orthorhombic AlPt2 (#62) was studied in rev-vdW-DF2, where its energy change on transforming this structure into a Pmma polymorph equals 0.000 eV/atom. Within LAK + defect scattering theory, off-center N on Si's site in LuSi (Cmcm) (remark: not checked against measurements) is found to have an isotropic average of the dilute-limit defect resistivity per at.% of 59.7 μΩ cm per at.%. A C atom (in CO; bonded to O, and to 2 Ru and Al of the surface) of reacted Cr(CO)6 (split into C5CrO5 (on Al and Ru) and CO (on Al and Ru)) on clean (110) surface of RuAl (surface coverage 1.00 nm⁻²) was studied in RPBE ΔSCF on r2SCAN+rVV10 geometries (remark: not checked against measurements; other products may be lower), where its carbon 1s binding energy plus the work function of the adsorbate-free surface, relative to the 1s binding energy of carbon bonded to oxygen and chromium in Cr(CO)6 vapor equals -3.24 eV. A C atom (in C5HF6O2, which has no bond to the surface; bonded to H and 2 C) of reacted hexafluoroacetylacetone (enol) (split into C5HF6O2 (with no bond to the surface) and H (on N)) on β-Si3N4(0001) surface with 6.0 NH2 and 6.0 NH groups per nm² (surface coverage 0.67 nm⁻²) was studied in r2SCAN ΔSCF on r2SCAN+rVV10 geometries (remark: not checked against measurements; other products may be lower), where its shift in carbon 1s binding energy from that of carbon bonded to hydrogen and 2 carbon atoms in hexafluoroacetylacetone vapour equals -3.56 eV, its initial-state part of the C 1s shift (relative to C bonded to H and 2 C in gaseous Hhfac) equals -2.49 eV and its final-state (screening) part of the C 1s shift (relative to C bonded to H and 2 C in gaseous Hhfac) equals -1.07 eV. Within r2SCAN+rVV10, the reaction Cl* + H* → HCl(g) (recombinative desorption) at the two atoms of the upper terrace's last dimer (Si-Cl and Si-H) on (001)-oriented silicon with an otherwise bare 2×1 surface and rebonded SB step edges (4.73 nm² surface cell) (remark: this method missed its lab check on barriers; a lower path may exist; no saddle was found; other bonds change too; the steps were kept buckled, though a level form with spins is lower in some methods) is found to have an energy barrier of 2.80 eV and a maximum uphill energy along the full pathway through desorption, from any state to any later one of 2.80 eV. Within GGA-PBEsol, Mg-Ta co-doped wurtzite AlN with 4.17% Mg and 2.08% Ta on the cation sites (zero external stress, random alloy modelled by one Al45Mg2TaN48 SQS) is found to have a c-axis longitudinal speed of sound under open-circuit conditions of 10.16 km s⁻¹. Within r²SCAN, an In atom (bonded to 5 O; 3.98 Å from the defect) at interstitial H (charge +1; as a hydroxyl; nearest metals Zn at 2.4 Å, In at 2.7 Å, Ga at 2.8 Å, In at 2.8 Å and Zn at 3.0 Å) in amorphous In-Ga-Zn oxide (In:Ga:Zn = 5:1:3) (remark: such values missed their lab check, which had only other elements; a learned potential made the glass) is found to have a nuclear quadrupole interaction constant C_Q(¹¹⁵In) of 276 MHz and a quadrupolar asymmetry parameter η_Q of 0.63. the EI fragmentation BCl(PH3) + e⁻ → [PH3]⁺ + BCl + 2e⁻ (gas phase) was studied in CCSD(T)//ωB97X-D3(BJ) (remark: not checked against measurements; a ground state's spin is unsure; the neutral has a lower form), where its E_th (thermochemical, 0 K) equals 9.81 eV. the CH3NC(CH3)N adsorbate on a Sc/Si-terminated ScSi(010) slab (bulk axes c < a < b) was studied in rev-vdW-DF2 (remark: this method missed its lab check; the program warned about an electronic state), where its reaction energy to form it from the gases CH4, NH3 and H2 equals 1.65 eV. Within ωB97M-V//ωB97X-D3(BJ), anion fragmentation (Cu(NH2)2⁻ → Cu(NH2) + NH2⁻, gas phase) (remark: not checked against measurements; the double hybrid and the other functionals disagree) is found to have an E_diss at 0 K of 3.70 eV. Within rev-vdW-DF2, a MoSe2(bottom)/WSe2(middle)/MoSe2(top) trilayer in AbA CaC AbA registry (sites labeled bottom to top, uppercase for anions and lowercase for cations, strained to the same lattice parameter) (remark: not checked against measurements) is found to have an interlayer gap d between layers 1 and 2 from the bottom, measured between facing atomic planes of 3.168 Å and an interlayer gap d between layers 2 and 3 from the bottom, measured between facing atomic planes of 3.168 Å. Within r²SCAN, H_i in a-In-Ga-Zn-O (In:Ga:Zn = 3:2:1) (-1 charge state, OH with O bonded to In×3 (2.25/2.29/2.41 Å), d(H···O) = 2.35 Å to the next O) (remark: a learned potential made the glass; this method's wavenumbers just missed their lab check) is found to have an ω(O-H), harmonic stretch of 3515 cm-1, an O–H distance of 0.974 Å and a H Bader charge of 0.53 e. atomic F adsorbed on hydroxylated bixbyite In2O3(111), with 3.4 bridging OH per nm² (coverage of 0.56 nm⁻²) was studied in r2SCAN+rVV10 (remark: not checked against measurements; the gap nearly closes, so it's sensitive to the cell and method), where its adsorption energy, negative when adsorption is favourable equals -2.36 eV and its ΔE_ads relative to ½ F2(g) equals -1.50 eV. Within r²SCAN, substitutional Mo on the Si site in orthorhombic nickel monosilicide (#62) (remark: not checked against measurements) is found to have a dissolution energy of Mo with elemental bulk Mo and Si as reference states of 2.89 eV. Within LAK on r2SCAN geometries, an In atom (neighbours O at 2.06, 2.11, 2.14, 2.17 and 2.30 Å; nearest metal Ga at 2.92 Å; 2.34 Å from the defect) at an O vacancy (charge +1; the missing O was bonded to 3 In and 1 Ga; nearest metals Ga at 2.1 Å, In at 2.1 Å, In at 2.3 Å, In at 2.5 Å and Ga at 3.3 Å) in amorphous indium gallium oxide with an atomic In:Ga ratio of 1:1 (remark: a learned potential made the glass; this form is never the stable one in HSE06) is found to have an integrated s spin density within the atom's PAW sphere of 0.010 electrons, a spin-up minus spin-down p occupancy of the atom's PAW sphere of 0.008 electrons and an atomic d spin population ρ_d within the PAW radius of 0.005 electrons. The reaction B-O + H2O → B-OH + H-O of one molecule with one B-O bond in borosilicate glass with a 4:15 molar ratio of boron to silicon (model composition Si30B8O72) (one typical site, d(B–O) = 1.37 Å, ∠B–O–Si = 130°, attacked B coordination 3 O, leaving O coordination 1 B + 1 Si) was studied in r2SCAN+rVV10 (remark: this method missed its lab check on reaction energies; the glass is a bond-switching model), where its E(product) − E(empty glass) − E(free molecule) equals -0.37 eV. the gas-phase dissociative ionization e⁻ + Mo(iPr)F5 → Mo(iPr)F4⁺ (as loosely held pieces) + F + 2 e⁻ was studied in PBE0-D3(BJ)//ωB97X-D3(BJ) (remark: not checked against measurements; a ground state's spin is unsure; DFT may falsely share the charge between the ion's pieces), where its E_th (thermochemical, 0 K) equals 11.90 eV. The reaction C7H5O* + H2O → benzaldehyde + OH* at a full inhibitor layer of benzaldehyde (bound by benzaldehyde → C7H5O* + ½ H2; 2.5 per nm²) on bare Ru(0001) (1.57 nm² cell) was studied in rev-vdW-DF2//r2SCAN+rVV10 (remark: r2SCAN+rVV10 missed its lab check on layers' densities and losses), where its ΔE‡ relative to the separated reactants equals 0.66 eV, its energy of the adsorbed products relative to the separated reactants equals -0.95 eV, its net reaction energy with reactants and products at infinite separation equals 2.39 eV and its desorption energy E_des of the gas-phase product equals 3.33 eV. The reaction HfCp(NMe2)3 → C11H22HfN3* + H* (by C-H scission; HfCp(NMe2)3 = (cyclopentadienyl)tris(dimethylamido)hafnium) at a full inhibitor layer of bis(dimethylamino)dimethylsilane (bound by SiMe2(NMe2)2 → SiC4H12N* + C2H6N*; 1.3 per nm²), less one molecule per cell, on W(110) (clean surface) (1.48 nm² supercell) was studied in rev-vdW-DF2//r2SCAN+rVV10 (remark: not checked against measurements; an unconfirmed saddle), where its ΔE‡ relative to the separated reactants equals -1.31 eV, its activation barrier relative to the adsorbed state equals 0.49 eV and its E_TS(inhibited) − E_TS(uninhibited), each at its best site equals 1.36 eV. Within r2SCAN ΔSCF, a Ga atom (with a share of the trapped electrons; neighbours O at 1.82, 1.88 and 1.91 Å; nearest metal Zn at 2.57 Å; 1.77 Å from the defect) at an O vacancy (charge 0; the missing O was bonded to 2 Ga and 2 Zn; nearest metals Zn at 1.7 Å, Ga at 1.8 Å, Ga at 1.8 Å, Zn at 2.6 Å and Zn at 3.1 Å) in amorphous gallium zinc oxide with an atomic Ga:Zn ratio of 1:1 (remark: not checked against measurements; a learned potential made the glass) is found to have a Ga 2p core-level shift (CLS) from the mean Ga binding energy in the pristine film of -0.46 eV. A Zn atom (bonded to 4 O; 2.37 Å from the defect) at an O vacancy holding one H (charge +1; as H on metal; the missing O was bonded to 1 In and 3 Zn; nearest metals Zn at 1.8 Å, In at 2.1 Å, Zn at 2.4 Å, Zn at 2.4 Å and In at 3.6 Å) in amorphous phase of In-Ga-Zn-O with 5:1:6 cation stoichiometry was studied in r²SCAN (remark: not checked against measurements; a learned potential made the glass; without the cell's charged background, about 0.2 eV higher per unit of positive charge; with the core hole its sign may differ), where its initial-state ΔBE(Zn 1s) vs. the Zn mean in the defect-free film equals 0.50 eV and its initial-state contribution to the Zn 1s binding energy shift, referenced to the same atom with no defect present equals 0.50 eV. Within r²SCAN, H at a vacancy trap on the Si sublattice of cubic ruthenium monosilicide (#221) (H with 2 Ru and 2 Si neighbors) (remark: rough, from a coarse k-mesh) is found to have a V_rel of -2.8 Å^3. Within optB88-vdW//r2SCAN+rVV10, the reaction MoO2Br2 → MoO2Br* + Br* at a full inhibitor layer of acetylacetone (enol) (bound by Hacac → C5H7O2* + ½ H2; 3.4 per nm²) on bare TiN(100) slab (1.78 nm² supercell) (remark: not checked against measurements; from a constrained structure, not a true saddle; its electronic state is in doubt) is found to have a ΔE‡ relative to the separated reactants of -0.02 eV and an E_TS(inhibited) − E_TS(uninhibited), each at its best site of 3.69 eV. Within HSE06 ΔSCF on r2SCAN+rVV10 geometries, a surface O atom (bonded to 3 Hf; 1.7 Å below the surface's top heavy atom; one of 4 alike) of fluorinated m-HfO2(001) with 7.6 bridging F/nm² (remark: its lab check passed, but had no case like this; one of several forms of this termination; the surface is metastable, as it has a lower form) is found to have an O 1s core ionization energy (vacuum-level reference, calibrated using one measured peak) of 536.42 eV and an oxygen 1s core-electron binding energy shift (ΔCEBE) from the same level in the substrate of -0.06 eV.